Simulation summary

* Zn occupying Mo sites at a symmetric tilt boundary in C11b MoSi2 (boundary plane (112), tilt axis [1-10]), 2.44 solute atoms per nm²: r2SCAN meta-GGA minimum Zn-Si distance 2.60 Å, Bader partial charge on the Zn solute 0.41 e, grain boundary expansion relative to the clean boundary, measured along the boundary normal 0.14 Å
* OH-terminated amorphous Al2O3 (7.2 OH nm⁻²), reaction [C5HF6O2]* + MoCl5 → Cl* + [C5HF6O2]MoCl4* at a full inhibitor layer of hexafluoroacetylacetone (enol) (bound by Hhfac + OH* → C5HO2F6* + H2O; 2.7 per nm²), 1.11 nm² cell, gas at 10 Pa: transition-state theory on HSE06-D3(BJ)//r2SCAN+rVV10 (remark: not checked against measurements; from a constrained structure, not a true saddle; one patch of a glass that a learned potential made; the final products' energy is unknown; the slab has a lower form; with estimated vibrations) lg(r_net / s⁻¹) per site, competing pathways excluded, T = 250 °C -38.0, lg(r_net / s⁻¹) per site, competing pathways excluded, T = 400 °C -30.1, lg(r_net / s⁻¹) per site, competing pathways excluded, T = 550 °C -25.0
* bare molybdenum(110), reaction MoOCl4 → MoOCl3* + Cl* at a full inhibitor layer of acetic acid (bound by AcOH → C2H3O* + O* + ½ H2; 3.9 per nm²), less one molecule per cell,, 1.54 nm² cell: r2SCAN+rVV10 (remark: not checked against measurements; from a constrained structure, not a true saddle) transition-state energy relative to the separated reactants -3.80 eV, barrier height measured from the adsorbed state 0.06 eV
* Pca2_1 HfO2 (010) slab in vacuum (8 cation layers), polar axis c, in-plane lattice relaxed, with areas as cut, bare: LDA on r2SCAN+rVV10 geometries (remark: not checked against measurements) surface energy σ (mean of both faces) 2.13 J/m^2, excess energy over the monoclinic bulk crystal (space group P21/c) 486.2 meV per cation, energy of the uncleaved crystal above the bulk monoclinic phase (space group P21/c) 48.6 meV per cation, absolute vacuum-level difference between the two surfaces 0.00 eV
* O vacancy–NH complex near the amorphous SiO2/amorphous InGaZnO4 interface (model 2), 0.5 Å into the amorphous InGaZnO4 from interface 1: TASK (remark: one site in one model; one charge is only metastable; the passivant doesn't stay bonded at the defect; includes a wider rearrangement of the stack; an unsure charge correction; the same calculation in HSE06 missed its lab check) (+4/+3) charge transition level above the a-InGaZnO4 VBM -1.04 eV
* atomic Rh adsorbed on Al/Rh-terminated RhAl(110): rev-vdW-DF2 (remark: this method missed its lab check) formation energy referenced to solid Rh 1.03 eV
* a free-standing (001) film of 6 cation layers cut from tetragonal (P42/nmc) Hf0.5Zr0.5O2, indexed on a 3.6 × 3.6 × 5.2 Å cell, Hf and Zr in alternate planes, at +3% biaxial strain, bare, held to its symmetry: r2SCAN+rVV10 (remark: this method missed its lab check; keeps its phase only while its symmetry is held) cation interlayer relaxation Δd_1,2 vs. bulk (counted from the surface inward, top and bottom averaged) 2.5 %, cation interlayer relaxation Δd_2,3 vs. bulk (counted from the surface inward, top and bottom averaged) 1.9 %, cation interlayer relaxation Δd_3,4 vs. bulk (counted from the surface inward, top and bottom averaged) 0.6 %
* Al(CH3CH(CH3)O)* → Al* + CH3CH(CH3)O* on Al-terminated Al3Ti(110): optB88-vdW//rev-vdW-DF2 (remark: this method puts whole depositions too far uphill) Δ_rE for separately adsorbed species -0.09 eV
* Zr-alloyed BaTiO3 perovskite with 4 Zr on the Ti sublattice per 8 formula units, one quasi-random cell, stress-free, space group Cc: r2SCAN+rVV10 (remark: not checked against measurements) O contribution to the valence band maximum 0.99, fraction of Ti character at the bottom of the conduction band 0.78, fraction of Zr character at the bottom of the conduction band 0.11, fraction of O character at the bottom of the conduction band 0.08
* OH-terminated α-cristobalite SiO2(101) with 4.9 single Si-OH groups per nm², band of the antisymmetric C-H stretch of CH3 bonded to N (the higher in wavenumber of 2 such; 2 modes per cell) at the reacting site after the step O-H* + SiMe2(NMe2)2 → O-SiMe2(NMe2)* + HNMe2, 1.6 nm² cell: GGA-PBEsol (remark: the product may have lower forms) average length of the stretching bonds 1.103 Å
* polar o-ZrO2 with 6.25% of the cations replaced by Ce, (001) film at 0% biaxial strain, one quasi-random Zr30Ce2O64 cell: r2SCAN+rVV10 average Born effective charge of Ce 5.54 e, average Born effective charge of Zr 5.41 e, average Born effective charge of O -2.71 e
* gaseous SnMe2(OH), name: hydroxodimethyltin: binary-encounter-Bethe (BEB) theory on Hartree-Fock orbitals with an ωB97M-V threshold (remark: not checked against measurements) total EI cross section (8 eV) 0.0705 Å², total EI cross section (10 eV) 0.415 Å², total EI cross section (12 eV) 0.877 Å², total EI cross section (15 eV) 1.88 Å², total EI cross section (20 eV) 4.53 Å², total EI cross section (30 eV) 8.19 Å²
* intermediate of the gas-phase oxygen transfer WO3 + CO → WO2 + CO2, singlet, with both the old and the new bonds: ωB97X-D3(BJ) scissile W–O bond distance 1.97 Å, W-O Mayer bond order (bond broken by the reaction) 0.84, distance between the C and O atoms that become bonded in the reaction 1.35 Å, carbon-oxygen bond order from Mayer analysis for the bond that the reaction forms 0.93
* aqueous conversion of [Ce(C5H7O2)(H2O)7]²⁺ (tricapped trigonal prismatic, doublet, ligand bound by 2 carbonyl O) to [Ce(C5H7O2)(H2O)6]²⁺ (square antiprismatic, doublet, ligand bound by 2 carbonyl O), balanced by liquid water; ligand, in any protonation state: acetylacetonate: ωB97M-V/SMD//B3LYP-D4 with no outer waters (remark: not checked against measurements) Gibbs energy change under standard-state conditions at 25 °C 5.9 kJ mol⁻¹
* Si32C16O48H32 model of organosilicate glass (SiCOH) in which one bridge in four is CH2, reaction Si-O + NH3 → Si-NH2 + H-O of one molecule with one Si-O bond, at one 1.62 Å bond picked as typical, with the attacked Si bonded to 4 O, and the leaving O to 2 Si at an angle of 144° to the bond: r2SCAN+rVV10 (remark: this method missed its lab check on reaction energies; the glass is a bond-switching model) product-state energy with the free molecule plus empty glass as the zero of energy (negative = more stable) 1.12 eV
* Be replacing Ga at the 180° (10-10) DW in wurtzite-phase GaN, the zigzag inversion boundary IDB*, charge -1, one defect per 99 Å² of wall, wall moving held flat: PBEsol on r2SCAN+rVV10 geometries (remark: not checked against measurements) clean-wall barrier for an equal wall area 3.305 eV
* amorphous In-Ga-Zn-O (In:Ga:Zn = 1:1:4), O atom (bonded to 2 Ga and 1 Zn; 2.66 Å from the defect) at an O vacancy holding one H (charge -1; as H on metal; the missing O was bonded to 1 In, 1 Ga and 1 Zn; nearest metals Ga at 2.0 Å, In at 2.1 Å, Zn at 2.4 Å, In at 3.2 Å and Zn at 3.5 Å): r2SCAN meta-GGA (remark: such values missed their lab check; a learned potential made the glass; it may ionize in a larger cell; metals trap two of the electrons, and in HSE06 such forms are almost never as stable as charge +1) ¹⁷O quadrupolar coupling constant C_Q -3.73 MHz, EFG asymmetry parameter η 0.33
* GaP (space group #216), Mn_Ga at the (110) APB, after sliding sideways from the ideal structure, charge -1, relative to its site in the bulk: PBEsol on rescaled r2SCAN geometries (VASP) (remark: not checked against measurements; the reference site may not be converged) E_site at d = 0.9 Å from the fault center (neighbors: 3 P, 1 Ga) 0.377 eV, E_seg (2.9 Å from the fault midplane, coordinated by 4 P) -0.113 eV
* hydrogen transfer from adsorbed CH2NH to the Si-terminated HfSi(210) surface (b < c < a setting) to form adsorbed CHNH: harmonic transition-state theory on optB88-vdW//rev-vdW-DF2 (remark: the same calculation in rev-vdW-DF2 missed its lab check on barriers) decadic logarithm of the forward rate coefficient in s⁻¹ at 200 °C 6.5, decadic logarithm of the forward rate coefficient in s⁻¹ at 300 °C 7.6, decadic logarithm of the forward rate coefficient in s⁻¹ at 400 °C 8.5, log10 of the reverse reaction rate per site in s⁻¹ at unit coverages and 300 °C 8.5, log10 of the reaction probability per gas-surface collision at 300 °C 0.0
* the hcp Ru(0001) / about 10 Å of melt-quenched Ta2ON / hcp Ru(0001) junction, mean of 3 small samples, listed from the bottom up, close-packed rows parallel: r2SCAN + Landauer transport (remark: this method missed its lab check on sharp joins of pure metals; a learned potential made the glass) specific resistance 7.19 fΩ m²
* CNH adsorbed on the Si-terminated Mo3Si(110) surface: r2SCAN+rVV10//rev-vdW-DF2 (remark: the same calculation in rev-vdW-DF2 missed its lab check) formation energy relative to CH4(g), NH3(g) and H2(g) 2.41 eV
* interface-adjacent O vacancy in the SiO2/4H-SiC(11-20) heterostructure, 2.0 Å into the amorphous SiO2 from interface 1, at a site bonded to 2 Si: HISS (remark: one site in one model; the same calculation in HSE06 missed its lab check) U_eff = E(q+1) + E(q−1) − 2E(q) at q = +1 0.03 eV
* NiSi (space group #62), interstitial S atom (S_i), most stable site, S takes a site of Ni and pushes that atom out, S next to 2 Ni and 4 Si, host Ni displaced off the lattice sites, S taken from S2 gas: PBEsol on rescaled r2SCAN geometries (remark: not checked against measurements) solution energy E_sol excluding zero-point energy 2.47 eV, dissolution energy with r2SCAN zero-point correction 2.51 eV
* first intermediate in the aqueous cleavage of the Si-Ge bond of SiH(GeH3)(SiH3)-GeH3 (a cluster model of SiGe) by water, 3 further explicit waters, in pure water, associative path; at this point: adduct: B3LYP-D4/C-PCM interatomic distance r(Si-Ge) for the bond to the departing group 2.951 Å, silicon–oxygen distance in the new bond 1.756 Å, bond angle between the newly attached and departing groups 170 °